{"formula": "the fourth transition state in the aqueous cleavage of the Si-O bond of Si(OH)3-OSi(OH)3 (a cluster model of SiO2) by water (helped by NH4⁺)", "case": "3 further explicit waters, etchant at 1 mol/L, associative path; at this point: Si-O breaks", "xc": "B3LYP-D4/C-PCM", "Si-O bond distance (bond to the leaving group) [angstrom]": 2.176, "magnitude of the imaginary wavenumber [1/cm]": 78}
{"formula": "second intermediate in the aqueous cleavage of the Si-O bond of Si(OSiH3)(OH)2-OSiH3 (a cluster model of SiO2) by water (helped by H2PO4⁻)", "case": "3 further explicit waters, etchant at 1 mol/L, associative path; at this point: adduct", "xc": "B3LYP-D4/C-PCM", "Si-O bond distance (bond to the leaving group) [angstrom]": 1.777}
{"formula": "fourth intermediate in the aqueous cleavage of the Si-O bond of Si(NH2)3-OSiH3 (a cluster model of silicon oxynitride) by acid hydrolysis with H3O⁺", "case": "3 further explicit waters, etchant at 1 mol/L, associative path; at this point: adduct", "xc": "B3LYP-D4/C-PCM", "Si-O bond distance (bond to the leaving group) [angstrom]": 1.949}
{"formula": "intermediate in the aqueous cleavage of the Si-O bond of SiH(OH)2-OSiH3 (a cluster model of hydrogen silsesquioxane) by acid hydrolysis with H3O⁺", "case": "3 further explicit waters, etchant at 1 mol/L, associative path; at this point: adduct", "xc": "B3LYP-D4/C-PCM", "Si-O bond distance (bond to the leaving group) [angstrom]": 1.910}
{"formula": "intermediate in the aqueous cleavage of the Si-O bond of Si(OH)3-OCH3 (a cluster model of deposited SiO2) by HF with H3O⁺", "case": "3 further explicit waters, etchant at 1 mol/L, its parts already together, associative path; at this point: adduct", "xc": "B3LYP-D4/C-PCM", "Si-O bond distance (bond to the leaving group) [angstrom]": 1.937, "Si–F distance to the incoming group [angstrom]": 1.677, "angle subtended at the central atom by the added group and the leaving group [°]": 177}
{"formula": "third transition state in the aqueous cleavage of the Si-O bond of Si(OH)-O at a corner of the prism Si6O9, on the edge between its two triangles, whose other corners bear H (a cluster model of SiO2) by HF", "case": "3 further explicit waters, etchant at 1 mol/L, associative path; at this point: Si-O breaks", "xc": "B3LYP-D4/C-PCM", "Si-O bond distance (bond to the leaving group) [angstrom]": 2.122, "magnitude of the imaginary wavenumber [1/cm]": 70}
{"formula": "third transition state in the aqueous cleavage of the Si-O bond of Si(OSiH3)3-OSiH3 (a cluster model of SiO2) by acid hydrolysis with H3O⁺", "case": "3 further explicit waters, etchant at 1 mol/L, associative path; at this point: Si-O breaks", "xc": "B3LYP-D4/C-PCM", "Si-O bond distance (bond to the leaving group) [angstrom]": 2.256, "magnitude of the imaginary wavenumber [1/cm]": 97}
{"formula": "third transition state in the aqueous cleavage of the Si-O bond of Si(OSiH3)3-OSiH3 (a cluster model of SiO2) by HF with H3O⁺", "case": "3 further explicit waters, etchant at 1 mol/L, its parts already together, associative path; at this point: Si-O breaks", "xc": "B3LYP-D4/C-PCM", "Si-O bond distance (bond to the leaving group) [angstrom]": 2.220, "magnitude of the imaginary wavenumber [1/cm]": 89}
{"formula": "intermediate in the aqueous cleavage of the Si-O bond of Si(OH)3-OB(OH)2 (a cluster model of borosilicate glass) by OH⁻", "case": "3 further explicit waters, etchant at 1 mol/L, associative path; at this point: adduct", "xc": "B3LYP-D4/C-PCM", "Si-O bond distance (bond to the leaving group) [angstrom]": 1.679}
{"formula": "the gas-phase reaction Si(OCH3)3(CH2CH2CH3) + HOSiH2OSiH2OH → Si(OCH3)2(CH2CH2CH3)(OSiH2OSiH2OH) + CH3OH", "case": "second reactant: a molecular model of a pair of neighbouring silanols; surface modeled: silica", "xc": "ωB97X-D3(BJ)", "distance between the newly bonded Si and O atoms in the first product [angstrom]": 1.62, "Si–O Mayer bond order in the first product (new bond)": 1.17, "distance between the newly bonded H and O atoms in the first product [angstrom]": 0.98, "H–O Mayer bond order in the first product (new bond)": 0.91, "Hirshfeld partial charge on Si at the reaction center of the first product [e]": 0.53, "length of the newly formed H–O bond in the second product [angstrom]": 0.96}
{"formula": "TS1 structure on the aqueous-phase pathway for Si–O scission of Si(OSiH3)2(OH)-OH (a molecular model of SiO2) by the HF2⁻ anion", "case": "3 further explicit waters, etchant at 1 mol/L, associative path; at this point: Si-F forms", "xc": "B3LYP-D4/C-PCM", "Si-O bond distance (bond to the leaving group) [angstrom]": 1.659, "magnitude of the imaginary wavenumber [1/cm]": 146, "incipient Si–F bond length [angstrom]": 2.238, "∠(incoming group···central atom–leaving group) [°]": 79}
{"formula": "TS2 (aqueous Si–O cleavage by H2F3⁻, Si(OH)2F-OSi(OH)3 cluster model of SiO2)", "case": "3 further explicit waters, etchant at 1 mol/L, associative path; at this point: H transfer", "xc": "B3LYP-D4/C-PCM", "Si-O bond distance (bond to the leaving group) [angstrom]": 1.884, "magnitude of the imaginary wavenumber [1/cm]": 436}